* Tl2Sr3Mn4O12 [C2/m, monoclinic]: DFT-r2SCAN ρ 6.11 g/cc, energy above the lowest-energy combination of other phases 58 meV/atom, cohesive energy per atom 4.90 eV/atom
* GeSeS [P21/c, monoclinic]: r²SCAN+rVV10 ρ 3.95 g/cc, energy above the lowest-energy combination of other phases 7 meV/atom, cohesive energy per atom 3.62 eV/atom [measured: GeSeS (α): density = 4 g/cm³]
* MoBSe3 [P-3m1, trigonal]: the study of doping limits (r²SCAN+rVV10, against HSE06's band edges) E_F − E_V at the p-type doping limit -1.32 eV, n-type Fermi-level pinning position below the conduction band edge -0.72 eV
* Y7Co6Al5 [Pmc21, orthorhombic]: DFT-r2SCAN calculated band gap 0.00 eV
* ZrRu2Si2 [Pbca, orthorhombic], non-spin-polarized: DFT-r2SCAN ΔH_f -0.84 eV/atom
* RbYHf2O6 [P-31m, trigonal]: r²SCAN+rVV10 cell volume per atom 18.9 Å3/atom
* LiCd2AlS4 [P21, monoclinic]: r²SCAN+rVV10 net magnetization 0.00 Bohr magnetons per atom
* ZnMoN2 [P63/mmc, hexagonal]: DFT-r2SCAN cell volume per atom 9.8 Å3/atom
* CsLuO2 [R-3m, rhombohedral]: r²SCAN+rVV10 G 55 GPa, Young's modulus of elasticity 138 GPa
* TaNb5C6 [C2/m, monoclinic]: DFT-r2SCAN ρ 8.84 g/cc, energy above the lowest-energy combination of other phases 10 meV/atom, cohesive energy per atom 7.80 eV/atom, density of states at the Fermi level 0.33 per eV per atom
* ordered Na0.8Li0.2F [I4/m, tetragonal]: r²SCAN+rVV10 cell volume per atom 11.2 Å3/atom
* Ce2MnN3 [Immm], (001) surface: DFT-PBEsol surface energy 1.37 J/m2
* gamma-CaSO4 [P6222, hexagonal]: r²SCAN+rVV10 ΔH_f -2.42 eV/atom [measured: formation enthalpy = -340.64 kcal/mol (α, soluble)]
* Sc3Ga5O12 [Ia-3d]: DFT-HSE06 calculated band gap 5.45 eV
* Ba4Fe3Cr(SO4)8 [P1, triclinic]: r²SCAN+U ΔH_f -2.06 eV/atom
* TlZr2AsSe2 [R-3m, rhombohedral], (0001) surface plane: r²SCAN+rVV10 WF 2.97 eV
* CsCuS4 [P212121, orthorhombic], (011) surface plane: DFT-r2SCAN surface energy 0.17 J/m2
* LiMgScNb6O11 [P3m1]: DFT-r2SCAN net magnetization 0.00 Bohr magnetons per atom
* Cu2MgGeSe4 [Pmn21, orthorhombic]: DFT-r2SCAN K_0 62 GPa
* AcTeF [P63/mmc, hexagonal]: DFT-r2SCAN cell volume per atom 26.6 Å3/atom
* TiMoN2 [P63/mmc]: DFT-r2SCAN ΔH_f -1.13 eV/atom
* K3BiSe3 [P213]: DFT-HSE06 calculated band gap 2.87 eV
* Cs2Rh2PtGe3 [Cmcm]: DFT-PBEsol cell volume per atom 25.2 Å3/atom
* AgCu2TaTe2S2 [P2]: DFT-r2SCAN G 19 GPa, Young's modulus of elasticity 49 GPa
* (NO2)8Ag(PF6)7F6 [Cmmm]: DD-r²SCANH with spin-orbit coupling calculated band gap 7.26 eV
* SrCa3N2F2 [R-3m]: DFT-HSE06 calculated band gap 2.74 eV
* Bi2GeTe4 [R-3m, rhombohedral]: the study of doping limits (r²SCAN+rVV10, against HSE06's band edges) n-type Fermi-level pinning position below the conduction band edge 0.59 eV, E_F − E_V at the p-type doping limit 0.39 eV, max(n-type doping limit below CBM, p-type doping limit above VBM) 0.59 eV
* In3RhO6 [Ia-3, cubic]: DFT-HSE06 calculated band gap 2.27 eV
* Zn5S3F4 [P-4m2, tetragonal]: DFT-HSE06 calculated min. direct gap 4.12 eV
* Sr3Si2As4 [C2/c, monoclinic]: r²SCAN+rVV10 net magnetization 0.00 Bohr magnetons per atom
* GeSb2Br2 [P-3m1, trigonal], (11-23) surface plane: r²SCAN+rVV10 surface energy 0.37 J/m2
* Tl2Ba3Mo3Re2O20 [I41/a, tetragonal]: DFT-r2SCAN ΔH_f -2.31 eV/atom